Simulation summary

ωB97X-D3(BJ) predicts that the gas-phase oxidative addition of HCl to Mo(C6H6)(CO)2 to form MoH(C6H6)Cl(CO)2 has a net charge on the Mo atom in reactant 1 by Hirshfeld partitioning of 0.32 e, a length of the chlorine–hydrogen bond that reacts in the second reactant of 1.28 Å, a Mayer bond order of the second reactant's reacting chlorine–hydrogen bond of 0.99 and a chlorine partial charge in reactant 2 (Hirshfeld scheme) of -0.13 e.
ωB97X-D3(BJ) gives the gas-phase addition Mo((CH3)3CN)2Cl2 + SiH4 → Mo((CH3)3CNH)((CH3)3CN)(SiH3)Cl2 a net charge on the Mo atom in reactant 1 by Hirshfeld partitioning of 0.70 e, a length of the hydrogen–silicon bond that reacts in the second reactant of 1.48 Å and a Mayer bond order of the second reactant's reacting hydrogen–silicon bond of 0.96.